First-principles data

crystal	space group	system	functional	electron affinity χ [eV]
CuAlSe2	P42/m	(101) surface, 12.5 Å film	r2SCAN+D3(BJ)	3.59
PtSnS	Pca21	(100) surface, 9.2 Å film	MS0	4.52
(11$\bar{2}$0)-oriented PbSn$_{2}$Se$_{2}$Te surface	P3m1	d$_{slab}$ = 8.6 Å	MS-B86bl	3.51
LaH$_{2}$Cl	-	atomically thin sheet	vdW-DF2	4.25
calcium manganese iodide (Ca$_{2}$MnI$_{6}$)	-	atomically thin sheet	r²SCAN	3.44
CdZrF$_{6}$ (cadmium hexafluorozirconate)	Fm$\bar{3}$m	(001) face, d$_{slab}$ = 12.7 Å	GGA-PBEsol	4.16
barium zirconium nitride (BaZrN$_{2}$)	-	film with its surfaces parallel to the (100) planes, thickness t ≈ 10 Å	vdW-DF3-opt1	1.77
In3Al2P4As	Imm2	(010) surface, 8.1 Å film	GGA-PBEsol	4.19